K4I3Cl (Pm-3m), neutral K vacancy (next to 2 Cl and 4 I), 32-atom cell
functional: DFT (PBE)
average outward relaxation of the first-neighbor shell around the defect: 0.117 Å
largest host-atom relaxation distance: 0.396 Å

ZnCdO₂ (No. 160), (112̄0)-oriented surface, 6.6 Å thin film
functional: DFT (PBEsol)
calculated band gap: 0.90 eV

Be₂SiGeAs₂P₂ (No. 1)
functional: DFT (PBE)
ρ: 3.688 g/cm^3
average nearest-neighbor distance: 2.246 Å
lattice constant a: 7.485 Å
lattice constant b: 7.489 Å
unit-cell parameter c: 7.489 Å
average distance d_avg from Ge to the 4 nearest atoms: 2.417 Å

Al₂Ga₃ScN₆ (No. 8), neutral point defect V_N (site 1 of 6), 36-atom host supercell
functional: DFT (PBE)
average outward relaxation of the first-neighbor shell around the defect: 0.015 Å
largest host-atom relaxation distance: 0.159 Å

SnInAu₂Sb₂ (No. 160), (112̄0)-oriented surface, 4.8 Å thin film
functional: MACE-MPA-0 (machine-learned potential)
surface energy per unit area: 0.34 J m⁻²

Si₇Ge (No. 215)
functional: Tersoff (force field)
bulk modulus B0: 95 GPa

Cu₂Ni (No. 225), point defect Mn_Ni, 1-in-8 replacement
functional: r2SCAN meta-GGA
remark: doubtful: the moment doesn't fit the electron count, so bands are partly filled on this k-mesh
total spin magnetic moment of the cell: 3.844 Bohr magnetons
largest atomic spin magnetic moment: 3.993 Bohr magnetons

MoW₃ (No. 65), (010)-oriented surface, 9.0 Å thin film
functional: r2SCAN meta-GGA
surface energy per unit area: 3.40 J m⁻²